Calculated properties

| crystal | symmetry | theory | shear modulus [GPa] | E [GPa] |
|---|---|---|---|---|
| monoclinic GaAlO₃ | - | r²SCAN | 96 | 246 |
| Rb₂AsCl₅ | I4mm | r2SCAN+rVV10 | 9 | 23 |
| CeMn₂Si₂C | P4/mmm | r²SCAN | 100.7 | 237 |
| CaPd₅ | P6/mmm | r²SCAN | 53 | 139 |
| HfZrN | Pmn2₁ | r²SCAN | 104 | 265 |
| ZnCN₂ | I4̄2d | r²SCAN | 24 | 65 |
| EuGe2-type CaSi2 | P-3m1 | r²SCAN | 39 | 98 |
| KIrSe2 | P-3m1 | r²SCAN | 37 | 92 |
| Ge₂Sb₂Se₅ | P3̄m1 | r2SCAN+rVV10 | 28 | 68 |
| L12 ZrIr₃ | - | r²SCAN | 165 | 416 |
| KInO₂ | R3̄m | r²SCAN | 55 | 139 |
| Cu₃GeTe₄ | I4̄2m | r2SCAN+rVV10 | 21.3 | 57.2 |